Computed values

MgCdZn2S4 (space group R3m) by DFT (LDA) -> hole effective mass (harmonic mean over directions) 0.499 m0, G$_{H}$ 22.33 GPa, aggregate Young's modulus Y (VRH) 61.20 GPa, elastic stiffness constant C$_{11}$ 110.7 GPa, elastic stiffness constant C$_{12}$ 64.28 GPa
Zn4Se3Te (space group R3m) by BEEF-vdW -> hole effective mass (harmonic mean over directions) 0.221 m0, G$_{H}$ 24.49 GPa, aggregate Young's modulus Y (VRH) 63.01 GPa, elastic stiffness constant C$_{11}$ 87.00 GPa, elastic stiffness constant C$_{12}$ 32.34 GPa